We ran rVV10 on ordered MgBr0.5I1.5 [#6] (ε_[010] = +1.5%, uniaxial) (remark: without LO-TO splitting) and found that its top zone-centre optical mode is 255 cm^-1.
When IrNiSi4 [P4/mmm] is calculated with HISS, the theoretical bandgap is 0.0 eV.
When SiGeN2O [P1] is calculated with DFT (LDA), the theoretical bandgap is 3.5 eV.
We ran DFT (PBEsol) on Ti3Ru3BP2 [#189] and found that its lowest zone-centre optic mode frequency (negative when imaginary) is 132.3 cm^-1.
When Bi2Se2IBr [Pm] (+2.4% uniaxial strain along [001], other dimensions held) is calculated with r2SCAN+D4, the energy relative to the unstrained structure is 2.320 meV atom⁻¹ and the σ_uniaxial (tensile > 0) is 0.950 GPa.
When Ag3Au5 [Amm2] is calculated with EAM (force field), the lowest zone-centre optic mode frequency (negative when imaginary) is 51.47 cm^-1.
We ran MACE-MPA-0+D3(BJ) (machine-learned potential) on PdSe2Br6 [#2] and found that its lowest zone-centre optic mode frequency (negative when imaginary) is 34.39 cm^-1.
We ran MS0 on IrAgCuGa [#216] and found that its formation energy from the elements is 0.0 eV per atom.
When MgZr2Al [#139] is calculated with DFT (r2SCAN), the formation energy from the elements is -0.2 eV per atom.
We ran PET-OMat-S (machine-learned potential) on TlNaCu2Se2 [#164] and found that its elastic constant C44 is 13.07 GPa, its νH is 0.307, its polycrystalline longitudinal sound velocity is 3.191 km/s, its polycrystalline transverse sound velocity is 1.683 km/s and its Debye temperature from elastic constants is 198.8 K.
We ran hybrid DFT (HSE06) on HfTiNbGe [#99] and found that its Debye temperature from elastic constants is 298.2 K.
When Ni3O8 [#148] is calculated with DFT (r2SCAN) (remark: not the ground state), the lowest zone-centre optic mode frequency (negative when imaginary) is 177.3 cm^-1.
When Na3Tl2InO6 [#12] is calculated with DFT (PBEsol), the CBM effective mass is 0.24 mₑ.
We ran PBEsol+SOC on TiMoGe [#25] and found that its density of electronic states g(E) within roughly 0.2 eV on either side of the Fermi level is 0.562 states/eV per atom.
When RuWCN [#38] is calculated with hybrid DFT (HSE06), the theoretical bandgap is 0.0 eV.
We ran SevenNet-0+D3(BJ) (machine-learned potential) on MgTiF6 [#225] and found that its mean atomic volume is 15 Å3/atom.
When Y2S2Te [#164] is calculated with DFT (PBEsol), the mh* (harmonic average over directions) is 0.356 mₑ, the polycrystalline shear modulus in the Voigt-Reuss-Hill approximation is 25.03 GPa, the aggregate Young's modulus Y (VRH) is 66.72 GPa, the elastic constant C11 is 93.98 GPa and the elastic constant C12 is 59.35 GPa.
We ran HSEsol on K2VI3F [Immm] and found that its max. atomic spin moment ms is 2.390 μ_B.
We ran optB88-vdW on Rh2PdSb [#139] and found that its density of electronic states g(E) within roughly 0.2 eV on either side of the Fermi level is 0.977 states/eV per atom and its mean Fermi velocity ⟨vF⟩ is 3.183 10⁵ m/s.
We ran DFT (PBEsol) on CsTlHgS2 [#13] and found that its total (electronic + ionic) dielectric constant is 11.
We ran DFT (PBEsol) on As2Se5 [#43] and found that its lattice constant a is 11.75 Å, its b-axis length is 29.70 Å, its unit-cell parameter c is 5.892 Å, its mass per unit volume is 3.520 g/cm^3 and its average nearest-neighbor distance is 2.380 Å. Measurements on As2Se5 (amorphous, glass) find a density of 4.53 g/cm³.
When ZnGeO3 [R-3c] is calculated with DFT (r2SCAN), the mass per unit volume is 5.571 g/cm^3, the average nearest-neighbor distance is 1.794 Å, the lattice constant a is 5.164 Å, the unit-cell parameter c is 14.41 Å and the mean distance d_avg of the 3 nearest atoms from the Ge site is 1.718 Å.
We ran DFT (r2SCAN) on Ga2Al2P3Bi [P3m1] (remark: without LO-TO splitting) and found that its top zone-centre optical mode is 431 cm^-1.
When ordered Ba0.5Ca0.5S [#194] is calculated with hybrid DFT (HSE06), the theoretical minimum vertical band gap is 3.666 eV.
When ScAuO2 [#194] is calculated with DFT (PBEsol), the mean atomic volume is 14 Å3/atom.
We ran PET-OMat-S (machine-learned potential) on Sr2Au4ZnAgAl4 [#12] and found that its formation energy from the elements is -0.5 eV per atom.
We ran hybrid DFT (HSE06) on Mn2Ga2Ge [#164] and found that its theoretical bandgap is 0.0 eV.
When HfMoN2 [#149] is calculated with DFT (r2SCAN), the density of electronic states g(E) within roughly 0.4 eV on either side of the Fermi level is 0.309 states/eV per atom.
When RbBa2TaO5 [Immm] is calculated with r2SCAN+D3(BJ), the lowest zone-centre optic mode frequency (negative when imaginary) is 60.71 cm^-1, the ε∞ (isotropic average) is 3.875 and the directionally averaged long-wavelength refractive index is 1.968.
We ran DFT (LDA) on MgCuAgHfTe4 [#82] and found that its theoretical bandgap is 0.9 eV.
We ran vdW-DF3-opt2 on WTiGe2 [#187] and found that its mean atomic volume is 16 Å3/atom.
When ZnHfO3 [#148] is calculated with DD-RSH-CAM, the theoretical bandgap is 7.1 eV.